Simulation summary

## near-interface H interstitial at Si₃N₄ on GaN(11̄00), depth of 1.3 Å in amorphous Si₃N₄ from interface 2, 1 N neighbor(s) in charge state +1, 1 Si neighbor(s) in charge state -1
HSE06 results
remark: one site in one model; the H stays a proton, with its electrons on the stack's own atoms; its depth differs with its charge; this method missed its lab check
effective correlation energy U (charge 0): -2.68 eV

## O vacancy near the interface of SiO₂ on the polar faces of Al₀.₂₅Ga₀.₇₅N, 2.6 Å into amorphous SiO₂ from interface 1 (metal-polar Al₀.₂₅Ga₀.₇₅N(0001)/SiO₂), site bonded to 2 Si
TASK results
remark: one site in one model; the same calculation in HSE06 missed its lab check
effective correlation energy U (charge +1): -0.99 eV

## C interstitial near the SiO₂/4H-SiC(112̄0) interface, 2.5 Å from interface 2 in the amorphous SiO₂ layer, with 2 O and 1 Si nearest neighbors at charge +2 versus 2 O and 1 Si at charge -2
r2SCAN results
remark: one site in one model; includes a wider rearrangement of the stack; its rebonding leaves an atom further out short of a bond; the defect moves or rebonds away from this site; the same calculation in HSE06 missed its lab check
effective correlation energy U (charge 0): 1.66 eV

## Ga vacancy near the interface of Si₃N₄ on the polar faces of Al₀.₂₅Ga₀.₇₅N, site 5.8 Å inside Al₀.₂₅Ga₀.₇₅N from interface 1, where the metal face (0001) of Al₀.₂₅Ga₀.₇₅N meets Si₃N₄, with 4 N nearest neighbours
HISS results
remark: one site in one model; the defect moves or rebonds away from this site; the same calculation in HSE06 missed its lab check
effective correlation energy U (charge +3): 0.86 eV

## As vacancy near the Al₂O₃/In₀.₅Ga₀.₅As(001) interface with As termination, d = 9.7 Å from interface 1 on the In₀.₅Ga₀.₅As side, upper In₀.₅Ga₀.₅As (001) face with As termination contacting Al₂O₃, 2×Ga + 2×In coordination
TASK results
remark: one site in one model; not converged with the cell's size; the same calculation in HSE06 missed its lab check
effective correlation energy U (charge 0): 0.03 eV
effective correlation energy U (charge -1): 0.43 eV

## O_i near the a-HfO₂/a-In₂O₃ interface, on the amorphous In₂O₃ side of interface 2 at 2.9 Å, 1 Hf + 2 In neighbours in the +1 state and 4 In in the -2 state
HSE06 results
remark: one site in one model; the defect moves or rebonds away from this site; a charge may be bound only by the small cell; its depth differs with its charge; this method missed its lab check
effective correlation energy U (charge 0): 1.68 eV

## O vacancy near the amorphous SiO₂/β-Ga₂O₃(010) interface, 5.3 Å into the β-Ga₂O₃ layer from interface 1, site with 3 gallium neighbours
HSE06 results
remark: one site in one model; this method missed its lab check
effective correlation energy U (charge +1): -0.68 eV

## O vacancy near the interface of orthorhombic Hf₀.₅Zr₀.₅O₂(100) on amorphous Al₂O₃, z = 1.0 Å into a-Al₂O₃ (z = 0 at interface 2), bonding neighbors: 2 Al, 1 Zr
HISS results
remark: one site in one model; a lower structure may be missing; the same calculation in HSE06 missed its lab check
effective correlation energy U (charge +1): 0.48 eV

## Ga vacancy near the interface of SiO₂ on the polar faces of GaN, depth 3.9 Å in GaN, interface 2 = N-polar (0001̄) GaN meeting SiO₂, 4 N nearest neighbours
r2SCAN results
remark: one site in one model; the defect moves or rebonds away from this site; not converged with the cell's size; the same calculation in HSE06 missed its lab check
effective correlation energy U (charge +1): -0.49 eV

## a Si vacancy near the interface of Si2N2O on Si(001), 2.1 Å into the Si from interface 2, at a site bonded to 4 Si
HSE06 results
remark: one site in one model; this method missed its lab check
effective correlation energy U (charge +1): 0.38 eV
effective correlation energy U (charge 0): 0.96 eV

## a Ga vacancy near the interface of HfO2 on GaAs(110), 1.1 Å into the GaAs from interface 2, the lower (110) face of GaAs against HfO2, at a site bonded to 3 As + 1 O
HSE06 results
remark: one site in one model; includes a wider rearrangement of the stack; the defect moves or rebonds away from this site; not converged with the cell's size; this method missed its lab check
effective correlation energy U (charge -1): 1.44 eV
effective correlation energy U (charge -2): -1.18 eV

## interstitial Ge atom close to the interface of HfO₂/SiO₂ with Si₀.₇₅Ge₀.₂₅(001) pseudomorphically strained to Si, 0.9 Å into the Si0.75Ge0.25 from interface 4, the lower (001) face of Si0.75Ge0.25 against SiO2, bonded to 3 O at charge +2, bonded to 2 Si at charge -1
TASK results
remark: one site in one model; the same calculation in HSE06 missed its lab check
effective correlation energy U (charge 0): 1.77 eV

## indium substituting for silicon near the interface of amorphous SiO₂ on amorphous InGaZnO₄, model 2, site in the amorphous SiO₂ film, 3.0 Å off interface 1, CN = 4 (O)
HSE06 results
remark: one site in one model; involves a charge at which the stack's own anions bond to each other; this method missed its lab check
effective correlation energy U (charge 0): -0.13 eV

## near-interfacial O vacancy in the am-Al₂O₃/ZnO(112̄0) heterostructure, site in the amorphous Al₂O₃ film, 4.2 Å off interface 1, CN = 3 (Al)
HISS results
remark: one site in one model; a lower structure may be missing; the same calculation in HSE06 missed its lab check
effective correlation energy U (charge +1): -1.64 eV

## near-interfacial oxygen vacancy in the SiO₂/Ge(001) system, z = 0.7 Å into a-SiO₂ (z = 0 at interface 2), bonding neighbors: 1 Ge, 1 Si
r2SCAN results
remark: one site in one model; the same calculation in HSE06 missed its lab check
effective correlation energy U (charge +1): -1.30 eV

## O_i near the a-Al₂O₃/a-SiO₂ interface, 0.5 Å inward from interface 2 in amorphous Al₂O₃, bonded to 1 O + 1 Si at q = +1 and to 1 Al + 1 Si at q = -2
TASK results
remark: one site in one model; the defect moves or rebonds away from this site; not converged with the cell's size; the same calculation in HSE06 missed its lab check
effective correlation energy U (charge 0): 1.24 eV

## vacant Ge site near the interface between a pseudomorphic Si₀.₅Ge₀.₅ layer and its Si(001) substrate, 7.7 Å into Si₀.₅Ge₀.₅ from interface 1, local environment 3 Ge + 1 Si
TASK results
remark: one site in one model; a nearby site is lower; a lower state of another sort isn't counted; the same calculation in HSE06 missed its lab check
effective correlation energy U (charge 0): 0.64 eV

## interstitial O in amorphous In-Ga-Zn oxide (In:Ga:Zn = 2:1:2), at a site where it rests at charge 0 as a peroxide ion, with O bonded to Ga at 1.88 Å, In at 2.24 Å, and O bonded to In at 2.19 Å, In at 2.24 Å
DD-PBE0 results
remark: a learned potential made the glass; not checked against measurements, and a related check on crystals missed; a single hole may be bound too weakly; one site in one model; includes a lasting rearrangement of the glass; a lower form of another sort isn't counted
effective correlation energy U: -1.00 eV

## an O vacancy near the interface of Al2O3 on In-terminated InP(001), 0.1 Å into the amorphous Al2O3 from interface 1, the upper cation-terminated (001) face of InP against Al2O3, at a site bonded to 1 Al + 2 In
HSE06 results
remark: one site in one model; includes a wider rearrangement of the stack; not converged with the cell's size; a charge may be bound only by the small cell; this method missed its lab check
effective correlation energy U (charge 0): 1.58 eV

## self-trapped holes (a peroxide at charge +2) in amorphous In-Ga-Zn oxide (In:Ga:Zn = 5:1:3), on atoms up to a few Å from an O site at the VB top, whose original bonds measured 1.89 Å to Zn and 2.07, 2.24 and 2.24 Å to In
r2SCAN results
remark: a learned potential made the glass; not checked against measurements, and a related check on crystals missed; a single hole may be bound too weakly; one site in one model; the holes would rather be in the valence band
effective correlation energy U: 0.33 eV

## Sb on Si's site near the interface of SiO2 on Si0.75Ge0.25(001) strained to Si, 1.7 Å into the amorphous SiO2 from interface 1, at a site bonded to 4 O
HISS results
remark: one site in one model; includes a wider rearrangement of the stack; the same calculation in HSE06 missed its lab check
effective correlation energy U (charge 0): 0.74 eV

## Si on Hf's site near the interface of monoclinic HfO2(001) on amorphous SiO2, in monoclinic HfO₂, 5.8 Å from interface 1, at a 7-O coordinated site
HISS results
remark: one site in one model; the same calculation in HSE06 missed its lab check
effective correlation energy U (charge -1): 0.21 eV

## Si vacancy near the interface of pseudomorphic Ge on Si(001), 7.5 Å on the Si side of interface 1, site bonded to 4 Si atoms
HSE06 results
remark: one site in one model; this method missed its lab check
effective correlation energy U (charge -1): 0.11 eV